PET-OMat-S+D3(BJ) (machine-learned potential) predicts that Cl_Se in MoSSe (space group P-6m2) (1 of 8 replaced) has a ΔE_sub of -0.10 eV. PET-OMat-S (machine-learned potential) gives Sn_Sb in cuprostibite (Cu2Sb) (1 of 8 replaced) a ΔE_sub of -0.03 eV. LDA gives Ga substituting for Cd in CdHgS2 (space group R3m) (1 in 7) a ΔE_sub of 0.27 eV. PBEsol gives In_Sn in SnSiGe2 (space group R3m) (1 of 7 replaced) a ΔE_sub of 0.33 eV.